* In4SeS3 in Cm, (100) biaxial strain, ε = -0.5%: HSE06+D3(BJ) cell volume per atom 26.0 Å³ per atom
* MoOBr2I2 in C2/m, (001) biaxial strain, ε = -0.75%: DFT (LDA) cell volume per atom 25.5 Å³ per atom
* Cd2Hg3Te5 (cadmium mercury telluride) in R3m, (0001) biaxial strain, ε = -2%: SevenNet-l3i5 (machine-learned potential) cell volume per atom 35.8 Å³ per atom
* BAl3P3As in Pm: DFT-PBEsol cell volume per atom 18.6 Å³ per atom